Calculated properties

When Al substituting for Zn (site 2 of 4) in monoclinic ordered Hg0.5Zn0.5S0.75Te0.25 in No. 6 (on 1 of 8 sublattice sites) is calculated with r2SCAN, the substitution energy E_sub is 0.1 eV. We ran PBEsol on Nb substituting for Zr (site 2 of 2) in tetragonal ordered Hf0.25Zr0.75O2 in No. 121 (on 1 of 12 sublattice sites) and found that its substitution energy E_sub is 3.3 eV. When Ni substituting for Fe in monoclinic Fe2TiO5 in No. 15 (on 1 of 8 sublattice sites) is calculated with r2SCAN, the substitution energy E_sub is 2.0 eV. We ran r2SCAN on I substituting for Cl in cubic Fr2PtCl6 in No. 225 (on 1 of 24 sublattice sites) and found that its substitution energy E_sub is 0.7 eV. We ran SG4 on Se substituting for Te in stannite Cu2HgSnTe4 (on 1 of 16 sublattice sites) (remark: doubtful: it includes the strain energy of another functional's geometry) and found that its substitution energy E_sub is -0.2 eV. We ran HSE06 on Ge substituting for In in hexagonal InBi in No. 187 (on 1 of 18 sublattice sites) (remark: doubtful) and found that its substitution energy E_sub is 0.6 eV. When Na substituting for Ca in Ca3AuSn3Ge2 in P31m (1 in 9) is calculated with PBEsol, the substitution energy E_sub is 1.2 eV. We ran PBEsol on Al substituting for Ge in tetragonal Cs2GeF2Cl4 in No. 139 (on 1 of 4 sublattice sites) and found that its substitution energy E_sub is -1.5 eV. When Sn substituting for Bi in rhombohedral LaBiAl2O6 in No. 146 (on 1 of 4 sublattice sites) is calculated with r²SCAN+rVV10, the substitution energy E_sub is 0.7 eV. When Li substituting for Ru in WC-type RuB (on 1 of 18 sublattice sites) is calculated with PET-OMAD-S (machine-learned potential), the substitution energy E_sub is 2.2 eV. We ran r²SCAN+SOC on Sr substituting for La in rhombohedral La2Ru3Ni in No. 166 (on 1 of 8 sublattice sites) and found that its substitution energy E_sub is 1.3 eV. We ran rVV10 on a substitutional P dopant (site 1 of 2) in rhombohedral C in No. 166 (on 1 of 64 sublattice sites) and found that its substitution energy E_sub is 3.4 eV. When Au substituting for Si in Ni3Si in Pm-3m (1 in 8) is calculated with PBEsol, the substitution energy E_sub is 3.1 eV. When W substituting for Sn in Co2Si-type Pd2Sn (on 1 of 8 sublattice sites) is calculated with r²SCAN+SOC (remark: doubtful: it includes the strain energy of another functional's geometry), the substitution energy E_sub is 3.0 eV. We ran HSE06 on Ir substituting for Zn in zinc-blende ZnSe in No. 216 (on 1 of 16 sublattice sites) (remark: doubtful: it includes the strain energy of another functional's geometry) and found that its substitution energy E_sub is 3.3 eV. We ran r2SCAN on Os substituting for Ru in half-Heusler VRuSb (on 1 of 8 sublattice sites) and found that its substitution energy E_sub is 0.4 eV. We ran LDA on Cl substituting for O (site 5 of 7) in beta-BaV2P4O14 (on 1 of 28 sublattice sites) (remark: doubtful: it includes the strain energy of another functional's geometry) and found that its substitution energy E_sub is 3.8 eV. When Bi substituting for Ge in trigonal Sc3GeS2 in No. 164 (on 1 of 4 sublattice sites) is calculated with PBEsol, the substitution energy E_sub is 0.7 eV. When S substituting for O (site 1 of 4) in orthorhombic MgSiO3 in No. 44 (on 1 of 18 sublattice sites) is calculated with r2SCAN (remark: doubtful), the substitution energy E_sub is 5.7 eV. When B substituting for Si in tetragonal CuInSiSe4 in No. 82 (on 1 of 5 sublattice sites) is calculated with r2SCAN, the substitution energy E_sub is 1.7 eV. We ran HSE06 on Y substituting for La (site 1 of 2) in alpha-La2W2O9 (on 1 of 4 sublattice sites) and found that its substitution energy E_sub is 0.7 eV. We ran PET-OMat-S (machine-learned potential) on Al substituting for Si in Mn5Si3-type Y5Si3 (on 1 of 12 sublattice sites) and found that its substitution energy E_sub is 1.1 eV. When Y substituting for La (site 3 of 4) in tetragonal La9InAl2 in No. 123 (on 1 of 18 sublattice sites) is calculated with HSE06 (remark: doubtful: it includes the strain energy of another functional's geometry), the substitution energy E_sub is 0.1 eV. When Se substituting for Te (6-fold site) in hexagonal Sb2Te in P-3m1 (1 in 12) is calculated with HSE06+D3(BJ) (remark: doubtful: it includes the strain energy of another functional's geometry), the substitution energy E_sub is -0.2 eV.